First-principles data

According to r2SCAN+D3(BJ), monoclinic Cs2LiSbI4Br2 [Pm] (remark: doubtful: it includes the strain energy of another functional's geometry) has an alloy formation enthalpy from the Amm2 parent compounds Cs2LiSbBr6 and Cs2LiSbI6 of 1.039 meV atom⁻¹.
According to PET-OMat-S (machine-learned potential), monoclinic Cs2LiSbI5Br [Pm] (remark: doubtful: the cell and its end members may not have kept one structure) has an alloy formation enthalpy from the Amm2 parent compounds Cs2LiSbBr6 and Cs2LiSbI6 of 3.392 meV atom⁻¹.